{"formula": "α-TeO₂", "case": "[110] axis strained uniaxially by -2.4%", "xc": "DFT (PBEsol)", "me* [m_e]": 0.76}
{"formula": "rhombohedral MoS₂", "case": "(0001) biaxial strain, ε = +2.25%", "xc": "PBE+D3(BJ)", "calculated minimum direct band gap [eV]": 1.529}
{"formula": "Zr₃Ti₄N₇", "sg": "Immm, No. 71", "xc": "DFT (PBEsol)", "remark": "doubtful: it includes the strain energy of another functional's geometry", "E_form [eV/atom]": -2.12}
{"formula": "beta-MoSi₂", "sg": "P6₂22, No. 180", "case": "(0001) biaxial strain, ε = +3.6%", "xc": "PW91", "frequency of the lowest Γ-point optical mode (negative values denote imaginary frequencies) [cm⁻¹]": 181.2}
{"formula": "Ga₂AlPAs₂", "sg": "Imm2, No. 44", "case": "(001) biaxial strain, ε = -0.5%", "xc": "DFT (PBE)", "lattice parameter along the a axis [Å]": 3.985, "cell parameter along the b axis [Å]": 11.95, "c [Å]": 5.683, "density [g/cm³]": 4.260, "mean distance to the closest neighbouring atom [Å]": 2.419, "minimum first-shell distance around P [Å]": 2.390}
{"formula": "ZrTaSi₄", "sg": "F222, No. 22", "xc": "DFT (PBEsol)", "density [g/cm³]": 7.011, "mean distance to the closest neighbouring atom [Å]": 2.590, "lattice parameter along the a axis [Å]": 4.925, "cell parameter along the b axis [Å]": 8.434, "c [Å]": 8.771, "⟨dNN⟩ (Ta site, 10-fold coordination) [Å]": 2.754}
{"formula": "Pb₃ZrTi₂O₉", "sg": "Pmm2, No. 25", "xc": "DFT (PBEsol)", "average volume per atom [Å³ per atom]": 13.3}
{"formula": "CrFePtPd", "sg": "Pmm2", "xc": "DFT (PBEsol)", "density [g/cm³]": 12.68, "mean distance to the closest neighbouring atom [Å]": 2.651, "lattice parameter along the a axis [Å]": 2.698, "cell parameter along the b axis [Å]": 3.720, "c [Å]": 5.343, "⟨dNN⟩ (Pd site, 12-fold coordination) [Å]": 2.671}